DFT results

| formula | case | functional | remark | quadrupole coupling C_Q of ¹⁷O [MHz] |
|---|---|---|---|---|
| low-density amorphous InGaZnO₄ (5.24 g/cm³) | O atom (bonded to 2 In and 2 Zn; 3.83 Å from the defect) at an O vacancy (charge +2; the missing O was bonded to 2 In and 2 Zn; nearest metals In at 2.0 Å, Zn at 2.2 Å, Zn at 2.3 Å, Ga at 3.4 Å and Ga at 3.8 Å) | LAK on r2SCAN geometries | such values missed their lab check; a learned potential made the glass; includes a lasting rearrangement of the glass; the sign means little, as η is near 1 | -1.86 |